First-principles data

[HSE06] Ca3Zr2TiO9 in P21/c: calculated direct band gap = 4.77 eV
[PBEsol, for the best-conducting or the mean polarisation] SrBi2Sb in P4/mmm, wavelength: 633, thickness: 10: lowest plasmon energy for the most conductive or the average polarisation = 12.92 eV